formula  symmetry  theory  result  observed
Ag1 K1 O1  Cmcm, orthorhombic  r2SCAN meta-GGA  net moment 0.0 μB/atom  -
Lu1 Na1 S2  R-3m, rhombohedral  rev-vdW-DF2  density 5.07 g/cm³; energy above competing phases -167 meV/atom  -
pauflerite (VO(SO4))  -  r2SCAN+U  energy of formation -1.9 eV/atom  VO(SO4) (phase not stated): formation enthalpy -312.5 kcal/mol, or -1.936 eV/atom (298 K)
As1 Hg2 O6 Ta1  P312, trigonal  r2SCAN meta-GGA  density 7.29 g/cm³; energy above competing phases 79 meV/atom; cohesive energy 4.48 eV/atom  -
Eu2 I2 P1  P-3m1, trigonal  DFT (PBE)  volume 38 Å³/atom  -
F1 K2 Mo1 O3  I4mm, tetragonal  DFT (PBEsol)  width of the frontier d band 3.72 eV; strongest hopping in the frontier d bands 0.423 eV; dimensions in which the strong hoppings join the ions 2; spread of the frontier d orbitals' levels 0.02 eV  -
Li6 N3 Ni1  Cmcm, orthorhombic  r2SCAN meta-GGA  volume 10 Å³/atom  -
Ni1 Sr8  I-4m2, tetragonal  r2SCAN meta-GGA  energy of formation 0.0 eV/atom  -